r²SCAN run on Tl dissolved interstitially in a-SiCN:H with 39% H, in the +1 charge state, mean over the most stable site of each cell (remark: this method missed its lab check; the glass is a bond-switching model) finished: separation of the thallium atom from its closest neighbor = 2.65 Å
r²SCAN run on Tl atom dissolved interstitially in amorphous Si3N4, in the +1 charge state, mean over the most stable site of each cell (remark: this method missed its lab check; a learned potential made the glass; the guest binds to a flaw of the glass in some cells) finished: separation of the thallium atom from its closest neighbor = 2.50 Å